Computed values

According to mTASK, half-Heusler LiZnAs in F-43m has a computed bandgap of 1.9 eV. Experiment gives LiZnAs (F-43m) a band gap of 1.51 eV.
According to HISS, Cs2LiSb in Cmcm has a computed bandgap of 1.7 eV.
According to HISS, the (001) surface of Co2Pt3Ni4 in C2/m (11.1 Å film) has a computed bandgap of 0.0 eV.
At the r²SCAN level, the (110) surface of Mn2FePtNi2 in P4mm (5.8 Å film) shows a computed bandgap of 0.0 eV.
According to HSE, the orthorhombic In2Te (010) surface in Cmcm (film 12.9 angstroms in thickness) has a computed bandgap of 0.0 eV.
According to HSE, the (101) surface of NaAlH4 in I41/a (13.5 Å film) has a computed bandgap of 5.5 eV.
According to HSE, the rhombohedral Pt2PdGe4 (11-20) surface in R-3m (film 4.0 angstroms in thickness) has a computed bandgap of 0.0 eV.
According to HSE12s+SOC, the cubic NbW3 (110) surface in Fm-3m (film 6.7 angstroms in thickness) has a computed bandgap of 0.0 eV.
At the HSE level, orthorhombic Sc4SnSe3 in Cmmm shows a computed bandgap of 0.0 eV.
According to rev-vdW-DF2, a two-dimensional crystal of rhombohedral BiSbSeTe2 in R-3m (2L) has a computed bandgap of 0.4 eV.
At the GGA-PBEsol level, tetragonal Ti4Cu3PtAl8 in I4/mmm shows a computed bandgap of 0.0 eV.
At the GW (G0W0@r²SCAN) level, triclinic CaGe2O5 shows a computed bandgap of 5.2 eV.